ScPt2Zn in I4/mmm, -2.25% uniaxial strain along [100] / GGA-PBEsol (remark: without LO-TO splitting) / top zone-centre optical mode 275 1/cm
fluorite-type YH2 / r²SCAN / formation energy per atom -0.81 eV/atom; vs expt.: formation enthalpy -225 kJ/mol
Ge7C in Cm / GFN1-xTB (tight binding) / cell volume per atom 21.3 Å3/atom
Cs2RuCl6 in Fm-3m / HSE12s / net spin moment 0.22 Bohr magnetons per atom